Simulation summary

We ran HSE06 + SOC on free carriers (electrons) in Ba2MgSeO6 (Fm-3m) and found that its thermoelectric power at 900 K and a carrier density of 1e+18 cm⁻³ is -501 μV/K, its thermoelectric power at 900 K and a carrier density of 1e+19 cm⁻³ is -306 μV/K and its thermoelectric power at 900 K and a carrier density of 1e+20 cm⁻³ is -131 μV/K.